Simulation summary

SevenNet-0 (machine-learned potential) gives cristobalite-type BO4P a lowest optical-branch frequency at the BZ center (negative for an imaginary mode) of 202.5 1/cm.
rSCAN gives CSi3 in P-4m2 a theoretical E_gap of 0.00 eV.
PBEsol+D3(BJ) predicts that InP ((001) biaxial strain, ε = -1%) has a lowest optical-branch frequency at the BZ center (negative for an imaginary mode) of 313.3 1/cm.
PW91 predicts that O3W in P4/nmm (uniaxially strained by +0.75% along [001]) has a strain energy Es of 0.168 meV/atom and an axial stress under uniaxial loading (tensile positive) of 0.742 GPa.
PBE predicts that BeP2Sc2Te in P-6m2 (remark: doubtful: the cell is unstable against strain in DFT) has an elastic constant C11 of 84.12 GPa, an elastic constant C12 of 39.57 GPa, an elastic constant C13 of 45.44 GPa, an elastic constant C33 of 127.5 GPa and an elastic constant C44 of -9.69 GPa.
r²SCAN predicts that C2Co3Cu3Mg2 in P-4m2 has an a of 3.830 Å, a c-axis lattice parameter of 7.604 Å, a density ρ of 6.553 g/cc, an average nearest-neighbor distance of 2.053 Å, a minimum distance from Mg to its nearest neighbors of 2.621 Å and a maximum first-shell Mg–neighbour separation r_max of 2.777 Å.
MACE-MPA-0 (machine-learned potential) gives CdSeTeZn in R3m ((10-10) biaxial strain, ε = -2.4%) (remark: without LO-TO splitting) a highest optical phonon frequency at Γ of 175 1/cm.
PBE gives As2In4PSb in Amm2 (remark: doubtful) a ΘD (elastic) of 228.1 K.
r²SCAN predicts that AlLuO6Sc2 in R3 (remark: doubtful: it includes the strain energy of another functional's geometry) has an E_form of -3.66 eV/atom.
MACE-MPA-0 (machine-learned potential) gives ZrTi3O8 in P2 (at 15 GPa) a lowest optical-branch frequency at the BZ center (negative for an imaginary mode) of -80.05 1/cm.
PBEsol gives CoSiV in Amm2 ((001) biaxial strain, ε = -1.5%) a density of states N(E) averaged over approximately EF ± 0.4 eV of 0.976 states/eV per atom, a strain energy Es of 7.852 meV/atom and an average in-plane normal stress (+ tensile, − compressive) of -7.538 GPa.
PBE predicts that Nb2O5 in Pbam has a maximum first-shell Nb–neighbour separation r_max of 2.106 Å.
MACE-MPA-0+D3(BJ) (machine-learned potential) gives PtS2Se2Ti in P2/m an E_form of -0.75 eV/atom.
PBE predicts that Co4ErIn6 in I-42m has an E_form of -0.07 eV/atom.
Tersoff (force field) gives Ge3Si2 in R3m ((100) biaxial strain, ε = +1.5%) a strain energy Es of 5.777 meV/atom and an average in-plane normal stress (+ tensile, − compressive) of 2.766 GPa.
PBEsol predicts that GeSc2Si in Amm2 ((001) biaxial strain, ε = +1%) has a density of states N(E) averaged over approximately EF ± 0.2 eV of 0.513 states/eV per atom, an average electron speed at the Fermi level of 4.385 10⁵ m/s, a strain energy Es of 2.705 meV/atom and an average in-plane normal stress (+ tensile, − compressive) of 2.490 GPa.